Computed values

MgAc2ZrO6 [C2/m, no. 12] | DFT (r2SCAN) | crystallographic density Dx 8.02 g cm⁻³ | energy relative to competing phases -21 meV atom⁻¹ | E_coh 6.74 eV atom⁻¹
NaTaO3 [Im-3] | DFT (r2SCAN) | crystallographic density Dx 7.09 g cm⁻³ | E_coh 6.41 eV atom⁻¹; vs experiment: NaTaO3 (perovskite type, Pnma): density = 7.119 g/cm³ (X-ray cell volume)